Computed values

HSE06 hybrid DFT predicts that a Si vacancy with added 4 H near the interface of SiO2 on 4H-SiC(11-20) (interface 1, depth 2.3 Å on the 4H-SiC side) (remark: one site in one model; the defect moves or rebonds away from this site; a broken-symmetry spin state; not checked against measurements) has an Eb relative to 4 free H atoms (positive if bound), at fixed charge q = 0 of 14.74 eV.
DD-r²SCAN gives the Mg–H complex (Mg_Si–Hᵢ) in beta-Si₃N₄ (total magnetic moment 1 μB for q = 0 and 0 μB for q = -1, metastable configuration at q = 0) (remark: from an extrapolated curve; such values missed their lab check) a reorganisation energy λ for q = 0, starting at the q = -1 equilibrium geometry of 0.74 eV and a dimensionless Huang–Rhys coupling constant S for the defect relaxing in charge state 0 from its charge -1 geometry of 9.9.
HSE06 on r²SCAN geometries predicts that substitutional Fe on the Ga site at a pure-edge threading dislocation (b = a) in GaN (space group P6₃mc, hexagonal) (Burgers vector 1/3⟨11-20⟩, line along [0001], glide plane (1-100), core structure: 8 ring, one defect per 10.4 Å of line) (remark: the same calculation in r2SCAN missed its lab check in Si) has a dislocation binding energy of the defect with charge 0, positive if attractive of 0.43 eV and a dislocation binding energy of the defect with charge +1, positive if attractive of 1.39 eV.
r2SCAN meta-GGA gives an O atom (of a hydroxyl; neighbours In at 2.11 Å (which has 5 O), Ga at 2.15 Å (5 O), In at 2.33 Å (6 O); H at 0.982 Å; 0.98 Å from the defect) at interstitial H (charge -1; as a hydroxyl; nearest metals Ga at 2.4 Å, Ga at 2.5 Å, In at 2.6 Å, In at 2.9 Å and Ga at 3.3 Å) in a-In–Ga–Zn–O with cation ratio In:Ga:Zn = 3:2:1 (remark: such values missed their lab check; a learned potential made the glass; metals trap two of the electrons, and in HSE06 such forms are almost never as stable as charge +1) an oxygen-17 quadrupolar coupling C_Q of -5.76 MHz and a quadrupolar asymmetry parameter ηQ of 0.60.
r²SCAN+rVV10 gives lutetium- and tantalum-doped TiO₂ anatase (1 Lu and 1 Ta in place of titanium in 16 formula units) (most stable configuration found, stress-free, Pm symmetry) (remark: not checked against measurements; 4f levels left out) a relative contribution of O orbitals to the VB edge of 0.96 and a normalised weight w_Ti at the conduction band edge of 0.97.
rev-vdW-DF2 predicts that the reaction Cu(P(CH3)3)(Cp)* → Cu(Cp)* + P(CH3)3* on Al-terminated θ-CuAl2(001) precovered with 15.9 Al per nm² (lateral cell area: 1.83 nm²) has a Cu-P bond length in the transition state (breaking bond) of 2.91 Å, a rigid-slab imaginary frequency at the first-order saddle point, given as a positive number of 57 cm^-1 and a ΔE_ZPE‡ for the forward reaction of -0.02 eV.
ωB97X-D3(BJ) predicts that the gas-phase protolysis Rh(MeCp)(chd) + HCOOH → Rh(HCOO)(chd) + MeCpH (MeCpH: 1-methylcyclopentadiene, chd: 1,3-cyclohexadiene) has a length of the newly formed Rh–O bond in the first product of 2.15 Å, a MBO of the newly formed Rh–O bond in product 1 of 0.77, a Hirshfeld atomic charge of rhodium in product 1 of 0.35 e, a length of the newly formed H–C bond in the second product of 1.11 Å and a second-product Mayer bond order for the newly created H–C bond of 0.92.
ωB97X-D3(BJ) gives the protolytic elimination of CH₄ from In(CH₃)₂(OH) + H₂O to form In(CH₃)(OH)₂ in the gas phase an entropy of the singlet transition state relative to the separated reactants at 298 K and 1 bar of -149.2 J/(mol K) and a change in zero-point energy on going from the free reactants to the singlet transition state of -2.6 kJ mol⁻¹.
r²SCAN+rVV10//rev-vdW-DF2 predicts that HCOOH* → COOH* + H* on Ir(111) precovered with 7.8 CO/nm² (lateral cell area: 1.03 nm²) (remark: the same calculation in rev-vdW-DF2 missed its lab check on clean surfaces' barriers; the layer rearranges into a higher form than its reference, and a lower one may exist; any barrier to entering the layer is left out; the saddle is mainly another motion than the bond's breaking) has a transition-state energy referenced to the vapor-phase reactant of -0.03 eV.
optB88-vdW//rev-vdW-DF2 predicts that MoI4 adsorbed on Si-terminated Mo3Si(110) precovered with 17.7 Si per nm² (1.35 nm² cell) (remark: the same calculation in rev-vdW-DF2 missed its lab check on clean surfaces; the surface itself rearranges; the search may have missed a lower arrangement of the layer) has a ΔE_ads (negative for stable adsorption) of -3.26 eV.
optB88-vdW//rev-vdW-DF2 gives Ru(hfac)2(CO)2 adsorbed on Ru(0001) precovered with 3.8 NH per nm² (1.59 nm² cell, hfac: hexafluoroacetylacetonate) (remark: the same calculation in rev-vdW-DF2 missed its lab check on clean surfaces) a ΔE_ads (negative for stable adsorption) of -2.92 eV and an E_ads − E_ads(clean surface), positive if weaker of 0.57 eV.
transition-state theory on HSE06-D3(BJ)//r²SCAN+rVV10 predicts that the reaction O-H* + GaMe2(OiPr) → O-GaMe(OiPr)* + CH4 (first ligand exchange) on hydroxylated β-Ga2O3(010), with 5.8 terminal OH and 5.8 bridging OH per nm² (1.37 nm² cell) (remark: r2SCAN+rVV10 missed its lab check on barriers; a higher saddle may lie on the way; other bonds change too) has a log10 of the rate coefficient in s⁻¹ for crossing the barrier out of the adsorbed state at 100 °C of -5.4, a log10 of the rate coefficient in s⁻¹ for crossing the barrier out of the adsorbed state at 200 °C of -1.6, a log10 of the rate coefficient in s⁻¹ for crossing the barrier out of the adsorbed state at 300 °C of 0.8 and a log10 of the rate coefficient in s⁻¹ for crossing the barrier out of the adsorbed state at 400 °C of 2.6.